Calculated properties

At the r2SCAN+U level, Na2Ga2Al2O7 [P1] (no spin) shows a theoretical density of 4.11 g cm⁻³.
According to r2SCAN+U, MnV2O6 (manganese metavanadate) [I4/mmm] has a theoretical density of 1.63 g cm⁻³ and a ΔE vs. competing phases of 66 meV/atom.